Zr3NbC2N2 [R-3m, rhombohedral]
functional: r²SCAN
superconducting T_c for a Coulomb pseudopotential of 0.10: 13 K
superconducting T_c for a Coulomb pseudopotential of 0.16: 7.0 K

monoclinic BiCrO3, at 300 K
functional: r2SCAN+U
phonon thermal conductivity: 3.6 W m-1 K-1
phonon thermal conductivity of the isotopically pure crystal: 3.6 W m-1 K-1
κ_L at 100 nm grain size: 2.5 W m-1 K-1
phonon thermal diffusivity D_ph: 1.3 mm²/s
C_V per unit volume: 2.76 MJ/(m³ K)
anharmonic phonon line width in % of frequency (heat-capacity-weighted average): 2.6